Simulation summary

## ZnMgSe2 (P-4m2), bismuth substitutional on magnesium, alloy with an ordered atomic arrangement
DD-RSH-CAM results
distance from the Bi atom to its nearest neighbour, Se (charge 0): 2.77 Å
displacement of the Bi atom from the lattice site (charge 0): 0.69 Å
distance from the Bi atom to its nearest neighbour, Se (charge -1): 2.76 Å
displacement of the Bi atom from the lattice site (charge -1): 0.84 Å